Computed values

* a-SiO2 (4.1 OH/nm²), MoO2Cl2 adsorbed on a full inhibitor layer of pinacolborane (bound by HBpin + H* → BC6H12O2* + H2; 2.8 per nm²), less one molecule per cell,, 1.45 nm² surface unit cell, gas-phase pressure of 10 Pa: transition-state theory on HSE06-D3(BJ)//r²SCAN+rVV10 (remark: not checked against measurements; one patch of a glass that a learned potential made; the slab has a lower form; with estimated vibrations) log10(equilibrium coverage) of the molecularly adsorbed species at 400 °C, as a fraction of sites and with reactions neglected -7.6
* ferroelectric orthorhombic phase of ZrO2 with 6.25% Ge on cation sites, the dopants filling neighbouring cation layers perpendicular to [010] one after another, Zr30Ge2O64 supercell, zero stress: GGA-PBEsol (remark: linear only in small fields; functionals disagree widely) mean strain-clamped static permittivity, electronic plus ionic 28.2, static k value along the long a-axis at fixed strain 21.9, static dielectric constant along b at fixed strain 29.6, low-frequency dielectric constant along [001], the polar axis, at constant strain 33.1
* AlMe2Cl adsorbed on hydroxylated β-Ga2O3(010), with 5.8 terminal OH and 5.8 bridging OH per nm², coverage 0.73 per nm², intact: ωB97M-V//r²SCAN+rVV10 (remark: not checked against measurements; counts from the monomer, though the vapour can be largely dimers) adsorption energy (negative if bound) -2.02 eV
* CH3CH(CH3)CH3(ads) → CH3CH(CH2)CH3(ads) + H(ads) on Al-terminated γ-TiAl(110): harmonic transition-state theory on rev-vdW-DF2 (remark: this method missed its lab check on barriers) log10 of the rate constant of the forward reaction in s⁻¹ at 200 °C -2.8, log10 of the rate constant of the forward reaction in s⁻¹ at 300 °C -0.2, log10 of the rate constant of the forward reaction in s⁻¹ at 400 °C 1.6, log10 of the probability of reaction per surface impingement from the gas at 300 °C -12.7
* zinc-blende AlAs (F-43m), B on As's site, charge -2, no free-carrier scattering, 1e20 defects/cm³: PBEsol (partly with r²SCAN force constants) + T-matrix and Boltzmann transport (remark: the same calculation in r2SCAN missed its lab check on dopants that give free carriers; the defect's scattering is probably a little low) reduction in lattice thermal conductivity at 300 K 42 %, 1/κ_defective − 1/κ_pristine at 300 K 10 m K/kW
* wurtzite beryllia (P63mc, hexagonal), Ge_Be defect: r²SCAN with HSE06 band edges (remark: an unsure finite-size correction; a charge may not be stable; such peaks were too low in GaN) luminescence band maximum for radiative capture of a hole by the defect with charge +1 3.18 eV
* amorphous InGaZnO4 cooled from the melt at 270 K/ps, O atom (bonded to 2 Ga and 1 Zn; 3.42 Å from the defect) at interstitial H (charge +1; as a hydroxyl; nearest metals Ga at 2.3 Å, Zn at 2.5 Å, Zn at 2.7 Å, In at 2.8 Å and In at 3.5 Å): r²SCAN (remark: such values missed their lab check; a learned potential made the glass; includes a lasting rearrangement of the glass) NQCC C_Q for ¹⁷O 5.48 MHz, asymmetry parameter of the nuclear quadrupole interaction 0.21
* reaction NH3* → NH2* + H* on Ru(0001) precovered with 2.0 tmm per nm², 1.02 nm² cell, tmm: trimethylenemethane: rev-vdW-DF2 transition-state N–H bond length for the bond being broken 1.41 angstrom, ν_imag of the transition state (magnitude, slab frozen) 1222 1/cm, net adsorbate charge at the transition state from Bader analysis -0.14 e, zero-point vibrational energy correction to the forward reaction barrier -0.18 eV
* a-In–Ga–Zn–O with cation ratio In:Ga:Zn = 2:1:1, O atom (bonded to 1 In and 2 Ga; 3.35 Å from the defect) at interstitial H (charge +1; as a hydroxyl; nearest metals Ga at 2.4 Å, In at 2.7 Å, In at 2.8 Å, Ga at 2.9 Å and Zn at 3.0 Å): LAK on r²SCAN geometries (remark: such values missed their lab check; a learned potential made the glass) NQCC C_Q for ¹⁷O 5.69 MHz
* Rh (metallic rhodium) (Fm-3m, cubic), bound vacancy–fluorine pair, F in 9-fold Rh coordination: r²SCAN ħω_min of the three F normal modes (frozen host) 13 meV, second-lowest of the three local vibrational mode energies of F (host atoms fixed) 13 meV, highest F vibrational frequency ħω in the rigid-lattice approximation 21 meV
* GaAs (space group F-43m) doped with 6.9×10²⁰ cm⁻³ Bi occupying 3.12% of the As sublattice, neutral dopants on a regular lattice, r2SCAN cell of the dopant-free crystal, SOC off: r²SCAN (remark: not checked against measurements) impurity potential seen by electrons 0.42 eV from EC at a crystal momentum transfer of 0.96 Å⁻¹ (rms matrix element × V_cell) 47 eV Å³
* the aqueous cleavage of the Si-Si bond of Si(BH3⁻)(SiH3)(OH)-SiH3 (a cluster model of silicon with boron) by F⁻, 3 further explicit waters, etchant at 1 mol/L, direct path with no adduct: LC-ωPBE-D3(BJ)/SMD//B3LYP-D4 (remark: this method missed its lab check; continuum solvation is poor at so high a charge) ΔG‡ at 25 °C (maximum rise in G from the reactants or any prior minimum) 104.4 kJ mol⁻¹, log₁₀(k_TST/s⁻¹) per bond (25 °C, [etchant] = 1 M) -5.5
* gaseous GaMe(NH3), name: ammine(methyl)gallium: PBE0-D3(BJ)//ωB97X-D3(BJ) (remark: not checked against measurements) vertical ionisation energy (VIE) 6.88 eV, adiabatic ionisation energy 6.54 eV
* the gas-phase ion-pair formation e⁻ + InH(OiPr) → InH⁻ + OiPr⁺ (rearranged) + e⁻: CCSD(T)//ωB97X-D3(BJ) (remark: not checked against measurements) minimum energy thermochemically required for the reaction at 0 K 7.31 eV
* InP (space group F-43m) doped with 3.1×10²⁰ cm⁻³ Si occupying 1.56% of the In sublattice, ordered neutral dopants, r2SCAN+rVV10 lattice parameters of the pristine host, spin-orbit coupling neglected: r²SCAN (remark: not checked against measurements) EF − EC (rigid-band approximation, undoped host at the same electron concentration) 0.819 eV, rigid-band DOS at EF of the host at the same n-type carrier concentration 2.4e+21 per eV per cm³
* Si–O bond cleavage in Si(OH)F2-OSiH3 (a cluster model of SiO2) by HF2⁻ in aqueous solution, associative attack at 1 molar etchant, with 4 more water molecules included explicitly: r²SCAN-D4/SMD//B3LYP-D4 (remark: this method missed its lab check) G_rel of the reactant complex (RC) at 25 °C, with the infinitely separated reactants set to zero 9.8 kJ mol⁻¹, ΔG‡(TS1) relative to separated reactants (Si–F formation + 2 H transfers, 25 °C) 14.0 kJ mol⁻¹, ΔG of the first intermediate (adduct) vs. separated reactants at 25 °C -11.7 kJ mol⁻¹, relative Gibbs energy of TS2 (Si-F formation and H transfer, 25 °C, separated reactants = 0) 15.4 kJ mol⁻¹, ΔG of the second intermediate vs. separated reactants (adduct, 25 °C) -3.2 kJ mol⁻¹, Gibbs free energy change for forming the third intermediate (adduct) from the isolated reactants at 25 °C -7.3 kJ mol⁻¹
* nitrogen substituting for oxygen in amorphous indium gallium zinc oxide (In:Ga:Zn = 2:2:1), at an O position whose bonds to In were 2.10, 2.11, 2.16 and 2.65 Å long before the defect was created: HISS (remark: a learned potential made the glass; not checked against measurements, and a related check on crystals missed; a single hole may be bound too weakly; one site in one model) effective Hubbard correlation energy U of the defect -0.07 eV
* RuAl (ruthenium monoaluminide) (Pm-3m, cubic), freestanding 1.9-nm-thick (110)-oriented thin film, 9 atomic layers thick, top surface covered by an ordered nitrogen overlayer at 7.9 atoms nm⁻², T = 300 K, current ∥ [001]: RPBE on rescaled r²SCAN geometries (remark: not checked against measurements; for the clean film: functionals differ widely on its moments) ballistic conductance relative to the clean film along the same crystal direction 0.871
* Pd2N (Pnnm, orthorhombic): rev-vdW-DF2 (remark: not checked against measurements; counts from a falsely ferromagnetic state of an element; has imaginary modes) formation free energy at 200 °C including harmonic vibrational contributions, with solid Pd and N2 gas at 1 bar as reference states 0.655 eV atom⁻¹, formation free energy at 300 °C including harmonic vibrational contributions, with solid Pd and N2 gas at 1 bar as reference states 0.672 eV atom⁻¹, formation free energy at 400 °C including harmonic vibrational contributions, with solid Pd and N2 gas at 1 bar as reference states 0.689 eV atom⁻¹
* SiH4 adsorbed on the clean Nb(110) surface, coverage 0.81 per nm², reacted: split into SiH (on Nb) and 3 × H (on Nb), 3 Si-H bonds opened: vdW-DF2 minimum Si-Nb distance between adsorbate Si and surface Nb 2.50 angstrom
* monoclinic zirconium oxide, N_i defect, charge 0, spin 1/2, about C1 symmetry, nucleus: Zr with 7 O at 2.08 to 2.32 Å and 1 N at 2.22 Å, 2.22 Å from the atom with the most spin: HSE (remark: this charge is never the stable one; the isotropic part is numerically unsure by about 3 MHz; the isotropic part lacks core polarization) ⁹¹Zr isotropic hyperfine coupling constant 6.51 MHz
* gas-phase reaction Si3H8 + H2O → SiH(SiH3)2(OH) + H2: ωB97M-V//PBE0-D3(BJ) (remark: not checked against measurements; the barrier from the reactants' complex may be much higher) Δ‡H (one step, 298 K, from separated reactants) 147.0 kJ mol⁻¹, one-step Gibbs free energy barrier at 298 K and 1 bar relative to the separated reactants 189 kJ mol⁻¹, one-step Gibbs free energy barrier at 500 K and 1 bar relative to the separated reactants 219 kJ mol⁻¹, one-step Gibbs free energy barrier at 700 K and 1 bar relative to the separated reactants 248 kJ mol⁻¹
* Pca2₁ HfO2, (011)-oriented film, +3% biaxial strain: r²SCAN (remark: not checked against measurements) a lattice parameter 5.404 angstrom, lattice constant b 5.046 angstrom, unit-cell parameter c 5.096 angstrom
* gas-phase reaction CH3C(CH3)2CH3 → CH3C(CH2)(CH3)CH3 + H: a collision-limit estimate on PBE0-D3(BJ) with Lindemann falloff (remark: not checked against measurements) decadic logarithm of the maximum rate coefficient in s⁻¹ at 300 °C in 100 Pa of N2 -19.2